{"compound": "Au3 Bi4 La3", "space_group": "I4̄3d", "system": "point defect Sn_{Bi}", "method": "r2SCAN+rVV10 with HSE06 band edges", "unpaired-electron count n_unp at a net charge of 0": 1, "unpaired-electron count n_unp at a net charge of -1": 0.00}
{"compound": "(110) Cu4 In1 Y1 surface", "space_group": "F4̄3m", "system": "top layer 2 Cu, then YCu₂In", "method": "DFT (r2SCAN)", "workfunction [eV]": 4.32}